Task: estimate the DFT-PBEsol result for V2Mn3Al in P4/mmm (remark: without LO-TO splitting).
Answer: highest optical phonon frequency at Γ 349 cm^-1

Task: estimate the SevenNet-0 (machine-learned potential) result for AlIn2YN4 in Cmmm, no. 65 (remark: without LO-TO splitting).
Answer: highest optical phonon frequency at Γ 575 cm^-1

Q: What does DFT-PBEsol give for ZnCdMg2Se4 in R3m, no. 160 (remark: without LO-TO splitting)?
A: The highest optical phonon frequency at Γ is 316 cm^-1.

Task: estimate the DFT-r2SCAN result for TaLi3O4 in I-42m, no. 121 (remark: without LO-TO splitting).
Answer: highest optical phonon frequency at Γ 839 cm^-1

Q: What does LDA+SOC give for LuLiSTe in P3m1, no. 156 (remark: without LO-TO splitting)?
A: The highest optical phonon frequency at Γ is 407 cm^-1.

Q: What does DFT-r2SCAN give for TiIrP in F-43m (at 2 GPa) (remark: without LO-TO splitting)?
A: The highest optical phonon frequency at Γ is 298 cm^-1.

Q: What does HISS give for PdNiLaAs2 in I-4m2, no. 119 (remark: without LO-TO splitting)?
A: The highest optical phonon frequency at Γ is 238 cm^-1.

Q: What does DFT-PBEsol give for CdPt5P in P4/mmm (on the lattice of MgPt5P) (remark: without LO-TO splitting)?
A: The highest optical phonon frequency at Γ is 358 cm^-1.

Task: estimate the DFT-PBEsol result for Al6InN7 in R3m, no. 160 (under uniaxial strain of +1% in the [0001] direction) (remark: without LO-TO splitting).
Answer: highest optical phonon frequency at Γ 846 cm^-1

Q: What does SevenNet-0 (machine-learned potential) give for chalcopyrite MgGeP2 (remark: without LO-TO splitting)?
A: The highest optical phonon frequency at Γ is 332 cm^-1.

Q: What does DFT-PBEsol give for Co2LuBGe in I4mm, no. 107 (remark: without LO-TO splitting)?
A: The highest optical phonon frequency at Γ is 505 cm^-1.

Task: estimate the HISS result for AuRb5O2Te in P4/mmm, no. 123 (at the lattice parameters of Rb5AgO2Te) (remark: without LO-TO splitting).
Answer: highest optical phonon frequency at Γ 599 cm^-1

Task: estimate the DFT-r2SCAN result for Pd2NbCd in P4/mmm, no. 123 (remark: without LO-TO splitting).
Answer: highest optical phonon frequency at Γ 217 cm^-1

Q: What does PET-OMat-S (machine-learned potential) give for YHg2 in P6/mmm (remark: without LO-TO splitting)?
A: The highest optical phonon frequency at Γ is 131 cm^-1.

Task: estimate the PET-OMat-S (machine-learned potential) result for SnPb2MgS4 in P2/m, no. 10 (uniaxially strained by +2.4% along [100], zero transverse strain) (remark: without LO-TO splitting).
Answer: highest optical phonon frequency at Γ 236 cm^-1

Q: What does DFT-r2SCAN give for CsC2O2 in C2/m, no. 12 (remark: without LO-TO splitting)?
A: The highest optical phonon frequency at Γ is 1789 cm^-1.